First-principles data

Formula  Space group  Case  Functional  Remark  Defect formation energy [eV]
FeB-type HfSi  Pnma  neutral Si vacancy, 32-atom cell, Hf-rich  PBE  -  0.90
ordered Sn0.5Si0.5C  P3m1  neutral silicon-site vacancy, 36-atom cell, from the pure elements  PET-OMat-S (machine-learned potential)  -  6.65
ordered MoSe0.5Te1.5  P3m1  neutral molybdenum-site vacancy (site 1 of 4), 36-atom cell, from the pure elements  MACE-MPA-0 (machine-learned potential)  doubtful: it includes the strain energy of another functional's geometry  2.25
Sc2In2AlN5  R3m  neutral Al vacancy, 40-atom cell, from the pure elements  PET-OMat-S (machine-learned potential)  -  6.69
ScInGa2O6  P3m1  neutral oxygen-site vacancy (next to 1 Ga and 3 In), 30-atom cell, from the pure elements  PBE  doubtful: it includes the strain energy of another functional's geometry  4.20
chalcopyrite BeSiAs2  I-42d  neutral Si vacancy, 32-atom cell, from the pure elements  PBEsol  doubtful: the cell, or its vacuum, may be too small for this result  2.56
CdHg3Te4  P-43m  neutral Hg vacancy, 32-atom cell, from the pure elements  PBEsol  doubtful  1.40
WVSe4  P-6m2  neutral selenium-site vacancy (next to 3 W), 24-atom cell, from the pure elements  SevenNet-l3i5 (machine-learned potential)  doubtful: it includes the strain energy of another functional's geometry  2.27
Ga2Al3P4As  Cm  neutral arsenic-on-aluminum antisite (site 3 of 3), 30-atom cell, from the pure elements  r2SCAN  doubtful: it includes the strain energy of another functional's geometry  3.18
SrAl4  I4/mmm  neutral aluminum-site vacancy (4-fold site), 45-atom cell, Al-rich  PBEsol  doubtful  1.05
Sc2InGaO6  R3  neutral gallium-on-indium antisite, 40-atom cell, from the pure elements  MACE-MPA-0 (machine-learned potential)  -  -0.55
ordered InP0.75Sb0.25  P-43m  neutral antimony-on-phosphorus antisite, 32-atom cell, from the pure elements  PBEsol  -  0.32
GeSi2N4  I-42d  neutral lithium interstitial, 28-atom cell, from the pure elements  LAK  doubtful: it includes the strain energy of another functional's geometry  4.05
GaAl3PAs3  R3m  neutral Al-on-P antisite, 32-atom cell, from the pure elements  PBEsol  doubtful: it includes the strain energy of another functional's geometry  2.87
CsRbNi2Cl6  P-6m2  neutral fluorine interstitial, 30-atom cell, from the pure elements  PBEsol  doubtful: it includes the strain energy of another functional's geometry  -0.88
Zn4GeSiO8  I-4  neutral germanium-on-zinc antisite, 28-atom cell, from the pure elements  PBEsol  -  1.86
TaNb3N4  P-6m2  neutral Nb vacancy (site 2 of 2), 32-atom cell, from the pure elements  PBEsol  -  2.49
Au2Ag  P-3m1  neutral O interstitial, 27-atom cell, Ag-rich  LDA  doubtful: it includes the strain energy of another functional's geometry  0.79
beta-bismuth monoiodide  C2/m  neutral bismuth-site vacancy (5-fold site), 24-atom cell, Bi-rich  r2SCAN+rVV10  doubtful: it includes the strain energy of another functional's geometry  1.24
Hf2NbN3  Immm  neutral N vacancy (site 1 of 2), 30-atom cell, from the pure elements  LDA  doubtful: it includes the strain energy of another functional's geometry  3.96
boron subphosphide  R-3m  neutral interstitial boron, 28-atom cell, P-rich  RPBE  doubtful: it includes the strain energy of another functional's geometry  5.49
Cu3TeS3Cl  R3m  neutral copper-site vacancy, 32-atom cell, from the pure elements  r2SCAN  -  0.66
ordered Sc0.6Al0.4N  R-3m  neutral nitrogen-site vacancy (site 1 of 3), 40-atom cell, from the pure elements  PBEsol  -  3.44
zinc-blende GaSb  F-43m  neutral Sb interstitial, 32-atom cell, Sb-rich  PBE  doubtful  2.93
TaNbN  P31m  neutral niobium-on-tantalum antisite, 27-atom cell, from the pure elements  PBEsol  doubtful: it includes the strain energy of another functional's geometry  -0.04
Mg3Zn4O7  R3m  neutral magnesium-site vacancy (site 1 of 3), 42-atom cell, from the pure elements  PET-OMat-S (machine-learned potential)  -  7.99
Ge4SnSiN8  P1  neutral silicon-on-germanium antisite (site 3 of 4), 28-atom cell, from the pure elements  PBE  -  -2.28
W3MoS2Se6  P3m1  neutral oxygen interstitial, 36-atom cell, from the pure elements  vdW-DF-C09  doubtful: it includes the strain energy of another functional's geometry  -0.04
In2ScGaO6  R3  neutral interstitial indium, 40-atom cell, from the pure elements  r2SCAN  doubtful: it includes the strain energy of another functional's geometry  6.81
LiRhAl2  Fm-3m  neutral Al-on-Rh antisite, 32-atom cell, from the pure elements  PBE  doubtful: it includes the strain energy of another functional's geometry  2.17
TaWMo2Se8  Pmm2  neutral molybdenum-site vacancy (site 2 of 2), 24-atom cell, from the pure elements  rSCAN  doubtful: it includes the strain energy of another functional's geometry  5.54
Pt2Sn3  P6_3/mmc  neutral hydrogen interstitial, 30-atom cell, Pt-rich  r2SCAN  doubtful: it includes the strain energy of another functional's geometry  1.08